compound & symmetry & functional & result \\
\hline
Cs2Cr(NO3)5 & P3221 & r²SCAN+U & N–O nearest-neighbor distance 1.20 Å; Cr–O nearest-neighbor distance 1.97 Å; Cs–O nearest-neighbor distance 3.08 Å \\
Dy2GeTaN5 & Cmc21 & DFT-r2SCAN & formation energy from the elements -1.34 eV/atom \\
TbNi4P2 & P42/mnm & DFT-r2SCAN & optical dielectric constant (real part, 633 nm) -2.9; ε2 at 633 nm 14 \\
MnRh3Ga4 & P4/mmm & DFT-r2SCAN & imaginary part of the interband dielectric function at 3 eV 13; imaginary part of the interband dielectric function at 5 eV 6.3 \\
PbEuF7 & P21 & DFT-r2SCAN & E above hull 6 meV atom⁻¹; E_coh 4.16 eV/atom; theoretical density 5.60 g/cm3; E_form (SOC) -2.901 eV/atom \\
CsTl2AlF6 & R-3m & DFT-r2SCAN & electron effective mass m* 0.62 m0 \\
Ca2La2Y3 & Cmmm & DFT-r2SCAN & La–Y nearest-neighbor distance 3.38 Å; shortest Y–Y bond length 3.43 Å; shortest Ca–Ca bond length 3.51 Å \\
Ta2V4Co3C3 & C2/c & DFT-r2SCAN & EFG Vzz (Ta) 8.41 ×10²¹ V/m²; Ta-site field-gradient asymmetry parameter 0.30; Ta quadrupolar coupling constant CQ (absolute value) 644 MHz; highest pure quadrupole resonance frequency of tantalum 137 MHz \\